Simulation summary

diamond cubic Si [Fd-3m], interstitial Mn, charge +1, spin 2, about C3v symmetry, nucleus: Mn with 10 Si at 2.40 to 2.78 Å, part of the defect and with the most spin | PBEsol on HSE06 geometries (remark: transition-metal guests' couplings missed their lab check; the orbital term is left out, and may be large) | isotropic part of the manganese-55 hyperfine interaction: -79.2 MHz | A_aniso(⁵⁵Mn) (A∥ = A_iso + 2A_aniso): -10.5 MHz
beta-Si₃N₄, Mn replacing Si, charge 0, spin 3/2, about Cs symmetry, nucleus: Mn with 4 N at 1.80 to 1.85 Å, part of the defect and with the most spin | PBEsol on HSE06 geometries (remark: transition-metal guests' couplings missed their lab check; the orbital term is left out, and may be large) | isotropic part of the manganese-55 hyperfine interaction: -84.0 MHz | A_aniso(⁵⁵Mn) (A∥ = A_iso + 2A_aniso): -34.8 MHz
wurtzite GaN, Mn replacing Ga, charge +2, spin 1, about C3v symmetry, nucleus: Mn with 4 N at 1.81 Å, part of the defect and with the most spin | DD-PBE0 on HSE06 geometries (remark: transition-metal guests' couplings missed their lab check; the orbital term is left out, and may be large) | isotropic part of the manganese-55 hyperfine interaction: -77.5 MHz | A_aniso(⁵⁵Mn) (A∥ = A_iso + 2A_aniso): 2.58 MHz